Calculated properties

- Ga$_{3}$SbSe$_{2}$Br$_{2}$ (Imm2, No. 44): r²SCAN volumetric mass density 4.48 g cm⁻³, decomposition energy ΔE$_{d}$ (compound minus competing phases) 32 meV/atom, energy of cohesion 3.01 eV per atom
- Ni3InAs (Pbcm): r²SCAN volumetric mass density 8.88 g cm⁻³, decomposition energy ΔE$_{d}$ (compound minus competing phases) 18 meV/atom, energy of cohesion 4.06 eV per atom, electronic density of states at the Fermi level N(E$_{F}$) 0.49 per eV per atom
- Ho$_{5}$Mg$_{3}$P$_{5}$S$_{2}$ (P3m1, No. 156): r²SCAN (remark: 4f moments left out) total magnetic moment per atom 0.00 μB/atom
- CaUO4 (R-3m): r²SCAN electronic dielectric constant 5.63, lowest zone-center optical phonon frequency 161 cm-1, highest phonon frequency at Γ with the non-analytical term correction 757 cm-1, lowest polar transverse optical phonon frequency ω$_{TO}$ 161 cm-1, Δn(0) 0.85
- NiCuZn (I4mm, No. 107): phonons alone in r²SCAN, at 300 K electron mean free path λ at 300 K (r2SCAN) 25.0 nm
- KHgBi (P-6m2): r²SCAN+rVV10 volumetric mass density 6.75 g cm⁻³, decomposition energy ΔE$_{d}$ (compound minus competing phases) 26 meV/atom, energy of cohesion 1.74 eV per atom, electronic density of states at the Fermi level N(E$_{F}$) 0.07 per eV per atom
- CdGa$_{4}$Bi$_{4}$S (R3m, No. 160): r²SCAN+rVV10 theoretical bandgap 0.00 eV
- NaPdAg (Imma, No. 74): r²SCAN decomposition energy ΔE$_{d}$ (compound minus competing phases) -11 meV/atom